HfBeGe (P6_3/mmc, #194), (10-12) surface plane | r2SCAN | work function φ: 4.48 eV
Pd2AgSi3Sb2P6 (I-42m, #121), (001) surface plane | PBEsol | work function φ: 4.70 eV
Nb4BAs3 (P6_3/mmc, #194), (10-12) surface plane | PBEsol | work function φ: 3.84 eV
half-Heusler LiAuSb, (110) surface plane | r2SCAN | work function φ: 4.47 eV
ScZr2N3 (P4/nmm), (110) surface | r2SCAN | work function φ: 2.10 eV
Sr2ReC2 (Pnma, #62), (011) surface plane | PBEsol | work function φ: 1.57 eV
WTc3 (P4_2/mmc, #131), (102) surface plane | r2SCAN | work function φ: 4.51 eV
Ca2PtInGaAs3 (P-6m2), (11-23) surface | r2SCAN+rVV10 | work function φ: 4.17 eV
Tm2BiO2 (I4/mmm, #139), (102) surface plane | r2SCAN | work function φ: 3.64 eV
Ta4NbRe3 (P4/mmm, #123), (103) surface plane | PBEsol | work function φ: 4.47 eV
Bi4AsO4Te (Cmmm, #65), (201) surface plane | r2SCAN | work function φ: 4.43 eV
WMo2Re (Fm-3m, #225), (311) surface plane | r2SCAN | work function φ: 4.06 eV
Ta3W4B2 (Cmmm), (131) surface | r2SCAN | work function φ: 4.40 eV
LiTiZn2 (Fm-3m), (221) surface | PBEsol | work function φ: 3.80 eV
LiSr6Y2O9 (P-31m, #162), (2-1-12) surface plane | r2SCAN | work function φ: 2.94 eV
Li2CuBi (F-43m, #216), (210) surface plane | r2SCAN | work function φ: 3.64 eV